Calculated properties

With PBE0-D3(BJ) on r²SCAN+rVV10 geometries, we obtain for the reaction Si-Si + H2 → Si-H + H-Si of one molecule with one Si-Si bond in silicon-rich hydrogenated amorphous silicon nitride (SiN:H) with 13% H (modelled as Si52N56H16) (at one 2.37 Å bond picked as typical, with the attacked Si bonded to 2 N and 2 Si, and the leaving Si to 1 H, 2 N and 1 Si at angles of 100°, 114° and 119° to the bond) (remark: the glass is a bond-switching model) a computed gap of the cell at Γ (before the molecule comes) of 4.08 eV, a computed gap of the cell at Γ (with the molecule beside it, before it reacts) of 4.07 eV and a computed gap of the cell at Γ (in the product) of 4.37 eV.
Calculations on an In atom (bonded to 6 O; 3.65 Å from the defect) at an O vacancy holding two H (charge 0; as two H on metals; the missing O was bonded to 2 In and 1 Ga; nearest metals In at 1.8 Å, Ga at 2.0 Å, In at 2.9 Å, Zn at 3.1 Å and In at 3.3 Å) in amorphous In-Ga-Zn oxide (In:Ga:Zn = 3:1:1) with HSE06 on r²SCAN geometries (remark: such values missed their lab check, which had only other elements; a learned potential made the glass; includes a lasting rearrangement of the glass) yield a quadrupole coupling C_Q of ¹¹⁵In of 155 MHz.
With transition-state theory on RPBE with r²SCAN+rVV10's prefactor, we obtain for Cr/Ag(100), single adatom at a close-packed step (remark: the same calculation in r2SCAN+rVV10 missed its lab check on barriers; the prefactor is assumed, and may be tenfold off) a rate per path of descending the step by exchange (25 °C) of 3.3e+07 s⁻¹, a rate per path of descending the step by exchange (100 °C) of 3.4e+08 s⁻¹, a rate per path of descending the step by exchange (250 °C) of 4.7e+09 s⁻¹ and a rate per path of descending the step by exchange (400 °C) of 2e+10 s⁻¹.
Calculations on a Si atom (bonded to 1 O at 1.62 Å and 3 N at 1.73 to 1.79 Å; bonded to the added O; 3.1 Å into the amorphous Si3N4 from the interface) at interstitial O (charge 0; 2.9 Å into the amorphous Si3N4 from the interface) in a stack of SiO2 on Si3N4 with HSE06 ΔSCF (remark: atoms' shifts narrowly missed their lab check; one small model of the interface; atoms move off their sites; the frozen core made Si's shifts 12% too large in test molecules) yield a core-level Si 2p binding-energy shift (relative to the mean line inside the amorphous Si3N4 without the defect) of 0.67 eV.
With PBEsol on rescaled r²SCAN geometries, we obtain for a freestanding 0.97-nm-thick (010)-oriented thin film of HfSi₂ [No. 63] (atomic layers: 6, termination: Si on Hf (both faces), unrelaxed first interlayer spacing: 2.10 Å, temperature: 300 K, current direction: [001]) (remark: not checked against measurements) a ballistic conductance per width (Fermi level shifted by -0.2 eV) of 10.5 G₀/nm, a ballistic conductance per width (Fermi level shifted by -0.1 eV) of 11.0 G₀/nm, a ballistic conductance per width (Fermi level shifted by +0.1 eV) of 9.40 G₀/nm and a ballistic conductance per width (Fermi level shifted by +0.2 eV) of 8.22 G₀/nm.
Calculations on Si–N bond scission by aqueous HF/HCl in the SiN_x model cluster Si(NH₂)₂(OH)-NH₂ (3 additional explicit water molecules, 1 M preassociated etchant, associative pathway) with DLPNO-CCSD(T)/CBS//B3LYP-D4 plus ωB97M-V/SMD solvation (remark: this method missed its lab check) yield a Gibbs energy of the reactant complex relative to the separated reactants (25 °C) of -34.1 kJ/mol, a Gibbs energy of the first transition state relative to the separated reactants (Si-O forms, 25 °C) of -27.7 kJ/mol, a Gibbs energy of the first intermediate relative to the separated reactants (adduct, 25 °C) of -62.1 kJ/mol, a Gibbs energy of the second transition state relative to the separated reactants (2 H transfers, 25 °C) of -40.1 kJ/mol, a Gibbs energy of the second intermediate relative to the separated reactants (adduct, 25 °C) of -102.0 kJ/mol and a Gibbs energy of the third transition state relative to the separated reactants (2 H transfers, 25 °C) of -77.6 kJ/mol.
Calculations on a N-for-O substitution adjacent to a vacant O site in A-La₂O₃ (charge 0, at a 4-fold site of O and a 6-fold site of O, Cs symmetry, atom: the defect's N, with 4 La as neighbours) with r2SCAN yield a single-atom (Einstein) wavenumber (stiffest axis, with all other atoms held) of 496 cm-1, a single-atom (Einstein) wavenumber (middle axis, with all other atoms held) of 463 cm-1 and a single-atom (Einstein) wavenumber (softest axis, with all other atoms held) of 387 cm-1.
Calculations on an O atom (neighbours In at 2.04 Å (which has 5 O), In at 2.10 Å (6 O), In at 2.11 Å (6 O)) in amorphous indium gallium oxide with an atomic In:Ga ratio of 1:1 (sample 5, generated by quenching, no defect introduced) with LAK ΔSCF on r²SCAN geometries (remark: not checked against measurements; a learned potential made the glass) yield a core-level O 1s binding-energy shift (relative to its element's mean in the defect-free film) of -1.26 eV.
Calculations on Cl on O's site next to Zn on Ga's site in β-Ga2O3 [C2/m] (charge +1, spin 1/2, on the Ga site with 4 O at a mean 1.84 Å and the O site with 3 Ga at a mean 1.91 Å, about C1 symmetry, nucleus: Ga with 4 O at 1.81 to 1.89 Å, 3.26 Å from the atom with the most spin) with DD-PBE0 on HSE06 geometries (remark: the isotropic part lacks core polarization) yield an isotropic ⁶⁹Ga hyperfine coupling a of -34.5 MHz and an axial ⁶⁹Ga hyperfine coupling b (A∥ = a + 2b) of -0.53 MHz.
With HSE06 on r²SCAN geometries, we obtain for a Zn atom (bonded to 4 O; to 5 O without the defect; 2.76 Å from the defect) at interstitial H (charge -1; as a hydroxyl; nearest metals Zn at 2.6 Å, Zn at 2.6 Å, Zn at 2.6 Å, Ga at 2.6 Å and Zn at 2.8 Å) in amorphous 1:3:6 indium-gallium-zinc oxide (remark: such values missed their lab check; a learned potential made the glass; it may ionize in a larger cell; metals trap two of the electrons, and in HSE06 such forms are almost never as stable as charge +1; includes a lasting rearrangement of the glass; the sign means little, as η is near 1) a quadrupole coupling C_Q of ⁶⁷Zn of 21.3 MHz.
With rev-vdW-DF2, we obtain for the reaction (CH3)2NNH2* → CH3N(CH2)NH2* + H* on Ru(0001) precovered with 1.3 hfac per nm² (1.59 nm² cell, hfac: hexafluoroacetylacetonate) (remark: this method missed its lab check on clean surfaces' barriers; any barrier to entering the layer is left out) an energy of the transition state relative to the gas-phase reactant of -1.93 eV.
Calculations on gaseous Ta(CH2SiMe3)Cl4 (name: tetrachloro(trimethylsilylmethyl)tantalum) with PBE0-D3(BJ)//ωB97X-D3(BJ) (remark: not checked against measurements) yield a vertical ionization energy of 9.91 eV, a vertical electron affinity of 1.88 eV, an adiabatic electron affinity of 2.12 eV and an anion vertical detachment energy of 2.42 eV.
With LAK on r²SCAN geometries, we obtain for an O atom (bonded to 2 In and 2 Ga; to 3 In and 1 Ga without the defect; 2.51 Å from the defect) at interstitial H (charge -1; as a hydroxyl; nearest metals Ga at 2.4 Å, Ga at 2.7 Å, In at 2.7 Å, Ga at 2.8 Å and In at 3.2 Å) in amorphous indium gallium oxide with an atomic In:Ga ratio of 1:5 (remark: such values missed their lab check; a learned potential made the glass; it may ionize in a larger cell; metals trap two of the electrons, and in HSE06 such forms are almost never as stable as charge +1; the sign means little, as η is near 1) a quadrupole coupling C_Q of ¹⁷O of -1.35 MHz.
With r2SCAN, we obtain for Ti on Al's site next to interstitial H in wurtzite AlN [P63mc] (net spin 1 μB at charge +1 and 0 μB at charge 0, in a metastable form at charge +1) (remark: one charge is never the lowest (negative U); such energies were too low in their lab check) a vertical emission energy if radiative (electron capture at charge +1) of 3.00 eV and a vertical photoionization energy (hole release from charge +1) of 1.90 eV.
With PBEsol on HSE06 geometries, we obtain for C on Si's site next to F on C's site in 4H-SiC [P63mc] (4H polytype, charge 0, spin 1/2, on the hexagonal site of Si and the quasi-cubic site of C, about Cs symmetry, nucleus: F with 1 Si at 1.62 Å, part of the defect, 2.4 Å from the atom with the most spin) a net spin on the atom (in its Voronoi cell) of 0.014 electrons.
With r²SCAN+rVV10, we obtain for the ligand transfer F* + HBr → Br* + HF, which hands Br to a top In atom (originally bonded to 6 F) on (01-12) InF₃ (1.17 nm² surface cell) (remark: this method missed its lab check on barriers; a more strongly bound state lies off this path) an overall barrier (largest rise from any state to a later one, desorption included) of 0.65 eV.
With r²SCAN+rVV10, we obtain for the band of the O-H stretch of weakly hydrogen-bonded OH bonded to Si (one mode per cell) at the reacting site after the step O-HfCl3* + MeNH2 → O-HfCl2(NHMe)* + HCl (earlier: HfCl4 binds at O-H and loses Cl as HCl) on α-cristobalite SiO₂(101) slab bearing 4.9 single silanols (≡Si-OH) per square nanometer of surface (cell area 1.6 nm²) (remark: such values missed their lab check in r2SCAN+rVV10; the product may have lower forms; rough for a hydrogen-bonded group) an anharmonic wavenumber (Morse estimate) of 3602 cm-1.
With RPBE//rev-vdW-DF2, we obtain for the reaction SiH3N(CH3)2* → SiH2N(CH3)2* + H* on Si-terminated PtSi(011) (axes b < a < c) precovered with 3.8 N(CH3)2 per nm² (surface cell area 1.58 nm²) (remark: the reactant is unbound in this method, so this means little) an activation barrier from the adsorbed reactant of 0.34 eV.
With rev-vdW-DF2, we obtain for a single Mn adatom on monolayer MoS2 (unreacted with the surface) (remark: the same calculation in r2SCAN+rVV10 missed its lab check) a binding energy against the free atom (positive if bound) of 1.15 eV.
Calculations on a free-standing (110) film of 6 cation layers cut from rutile (P42/mnm) TiO2 (2×1 cell, bare, doped with 2 Gd for Ti and 1 O vacancy per 38 Å² cell, dopants in the outermost cation layer) with r²SCAN+rVV10 (remark: not checked against measurements; includes a lasting rearrangement of the host) yield a solution energy (taking up bixbyite Gd2O3 and giving off rutile TiO2) of 0.330 eV per Gd and a change on doping in the vacuum-level step (face near the dopants minus far face) of -0.48 eV.
Calculations on the removal of one surface atom as CCl(g) on diamond(100)-(2×1), with one H on each dimer atom, after replacing 11.9 H per nm² by Cl (1.01 nm² surface cell) with HSE06//r²SCAN+rVV10 (remark: not checked against measurements; an upper bound) yield a removal energy (at the easiest site found, with any ligands taken from the surface) of 7.15 eV.
Calculations on B_Ru substitutional defect in amorphous Ru₇₀Ta₃₀ (averaged over sites) with RPBE on r²SCAN geometries (remark: the same calculation in r2SCAN missed its lab check; a learned potential made the glass; some hops differ from the host atom's; sites were chosen for an easy hop of the host's atom) yield an activation energy of the vacancy hop relative to Ru's own (barrier difference less binding) of -0.31 eV.
Calculations on CHCHCHCHCO adsorbed on Pt(111) with rev-vdW-DF2 yield a shortest bond from adsorbate C to surface Pt of 2.00 Å, a longest C-C bond length within the adsorbate of 1.50 Å and a C-O bond length within the adsorbate of 1.20 Å.
With TASK on r²SCAN+rVV10 geometries, we obtain for (001)-oriented polar orthorhombic Hf₀.₅Zr₀.₅O₂ (space group Pca2_1) between short-circuited tungsten-terminated WN(0001) electrodes (8 cation layers thick, ordered alloy, NiAs-type WN strained to match the film, abrupt interfaces, single domain, polarization relative to cubic fluorite) (remark: the same calculation in r2SCAN+rVV10 missed its lab check; the electrode is strained by up to 7.2%; sensitive to spin; includes any change in the interface's bonding) a change in the electron barrier on polarization switching (pointing away from the electrode minus toward it) of -0.16 eV.
Calculations on a freestanding HfO₂ membrane with (101) faces and 5 cation layers, derived from the tetragonal P42/nmc polymorph (Miller indices referred to a 3.6 × 3.6 × 5.2 Å cell, 3 H₂O adsorbed per 45 Å² surface cell on each side) with r²SCAN+rVV10 (remark: this method missed its lab check; the bare film is only metastable; it may have no barrier to the lower form; only metastable) yield an energy change from the bare film (per H2O taken up, negative if favorable) of -1.419 eV.
With DD-r²SCAN, we obtain for a vacant O site in α-quartz GeO₂ (total spin moment of 0 μB in the +2 charge state and 1 μB in the +1 charge state) (remark: one charge is never the lowest (negative U); one vibration describes it poorly; an unsure charge correction; such barriers missed their lab check, and real ones can be far lower) a classical capture barrier from the configuration-coordinate curves (hole capture at charge +1) of 1.16 eV.
With r²SCAN+rVV10 with HSE06 band edges, we obtain for a Bi-for-Mo substitution in 2H-MoSe₂ [No. 194] (at the chemical-potential limit giving the lowest formation energy, Δμ(Bi) = -1.09 eV, Δμ(Mo) = -2.27 eV (elemental references)) (remark: not converged with the cell's size; not checked against measurements) a formation energy with Fermi level at valence band top (charge -1) of 4.46 eV and a formation energy with Fermi level in mid gap of 3.77 eV.
With r2SCAN, we obtain for an In atom (neighbours O at 2.05, 2.05 and 2.14 Å; nearest metal Zn at 3.34 Å; 1.96 Å from the defect) with the most spin in its sphere at an O vacancy with one H 2.7 Å away (charge 0; as H on metal; the missing O was bonded to 2 In and 2 Zn; the metals nearest to the vacant site are In at 2.0 Å, Zn at 2.0 Å, In at 2.2 Å, Zn at 2.7 Å and Ga at 3.6 Å) in amorphous 5:1:6 indium-gallium-zinc oxide (remark: not checked against measurements; a learned potential made the glass; this method's Ga and In couplings were 30 to 70% too small in two measured radicals; the isotropic part lacks core polarization; this form is never the stable one in HSE06) an isotropic ¹¹⁵In hyperfine coupling of 4655 MHz, a principal ¹¹⁵In hyperfine value (smallest in size) of 4538 MHz, a principal ¹¹⁵In hyperfine value (middle in size) of 4541 MHz and a principal ¹¹⁵In hyperfine value (largest in size) of 4885 MHz.
With PBEsol with a finer k-mesh on r²SCAN+rVV10 geometries, we obtain for a shorted capacitor of tetragonal (P4mm) PbTiO3 (001) on SrO-ended SrRuO3(001) and under Ag(001) (17 cation planes thick, ending in TiO2, cubic perovskite SrRuO3 and fcc Ag strained to fit the film, abrupt single-domain model, polarized away from the top interface, reached by spontaneous reversal from the opposite polarity) (remark: the same calculation in HSE06 missed its lab check; the top electrode is strained by up to 5.0%; sensitive to the k-mesh; carriers spilled into the film in r2SCAN+rVV10, so barriers and fields reflect a pinned band edge, not the interface) an electron barrier (interface that the polarization points away from) of 0.85 eV, an electron barrier (interface that the polarization points toward) of -0.25 eV, a hole barrier (interface that the polarization points away from) of 0.78 eV and a hole barrier (interface that the polarization points toward) of 1.88 eV.
With r²SCAN+rVV10//rev-vdW-DF2, we obtain for solid Mn(C7H11)(CO)3 (C7H11 has SMILES C=C(C)[CH-]C(=C)C) (molecular crystal, SG P21/m, 2 f.u./primitive cell) (remark: the same calculation in rev-vdW-DF2 missed its lab check on differences between like compounds) a static sublimation energy (no vibrations) of 97.5 kJ/mol and a sublimation enthalpy at 298 K of 92.5 kJ/mol.
Calculations on Ge_Ta substitutional defect in amorphous Ru₃₇Ta₃₇N₂₆ (averaged over sites) with PBEsol on r²SCAN geometries (remark: not checked against measurements; a learned potential made the glass; only 2 sites gave a value) yield a substitution energy (against bulk Ge and bulk Ta) of 2.06 eV.
With PBEsol, we obtain for a 4-atom Mo cluster on bare monoclinic ZrO2(-111) (lowest form found, unreacted with the surface) (remark: the same calculation in r2SCAN+rVV10 missed its lab check) an energy per atom relative to the bulk metal of 2.53 eV, a binding energy per atom against free atoms (positive if bound) of 4.59 eV and an energy to split into adsorbed clusters of 2 and 2 atoms of 3.16 eV.